CaCd4F10 (I4/mmm, #139) by r2SCAN → mean atomic volume 13 Å3/atom
Sc6Ge2PTe3 (C2/m, #12) by r2SCAN → mean atomic volume 23 Å3/atom
Hf3TiZn12 (P4/mmm) by r2SCAN → mean atomic volume 16 Å3/atom
SrLaZn2 (P4/mmm, #123) by r2SCAN → mean atomic volume 28 Å3/atom